First-principles data

| Formula | Space group | Functional | Result |
|---|---|---|---|
| MgAgAs | Pnma | r²SCAN | interband ε2 (3 eV) 19; interband ε2 (5 eV) 11 |
| TiRhAl | P-62m | r²SCAN | interband ε2 (3 eV) 17; interband ε2 (5 eV) 9.2 |
| FeZn3 | Pm-3m | r²SCAN | interband ε2 (0.5 eV) 15; interband ε2 (0.75 eV) 5.9; interband ε2 (1 eV) 7.7; interband ε2 (1.25 eV) 8.1; interband ε2 (1.5 eV) 9.0; interband ε2 (2 eV) 16 |
| Sr2PdAu3As4 | P-4m2 | r²SCAN | interband ε2 (3 eV) 9.3; interband ε2 (5 eV) 7.1 |
| HfZrNiCu | Amm2 | r²SCAN | interband ε2 (3 eV) 14; interband ε2 (5 eV) 9.1 |
| Ba2PtAu | P2_1/m | r²SCAN | interband ε2 (3 eV) 11; interband ε2 (5 eV) 5.1 |
| La5PdAg2 | Pbam | r²SCAN | interband ε2 (3 eV) 9.3; interband ε2 (5 eV) 5.9 |
| Y2MoC2 | P42/mnm | r²SCAN | interband ε2 (3 eV) 10; interband ε2 (5 eV) 8.6 |
| Mg2Ni6C | Fm-3m | r²SCAN | interband ε2 (3 eV) 11; interband ε2 (5 eV) 5.8 |
| La4Cu3Sb8 | P-4m2 | r²SCAN+rVV10 | interband ε2 (3 eV) 15; interband ε2 (5 eV) 8.6 |
| Fe3Ni | Pm-3n | r²SCAN | interband ε2 (0.5 eV) 29; interband ε2 (0.75 eV) 29; interband ε2 (1 eV) 17; interband ε2 (1.25 eV) 27; interband ε2 (1.5 eV) 34; interband ε2 (2 eV) 24 |
| NiAs-type CrSe | P6_3/mmc | r²SCAN | interband ε2 (0.5 eV) 57; interband ε2 (0.75 eV) 25; interband ε2 (1 eV) 13; interband ε2 (1.25 eV) 9.5; interband ε2 (1.5 eV) 4.9; interband ε2 (2 eV) 3.7 |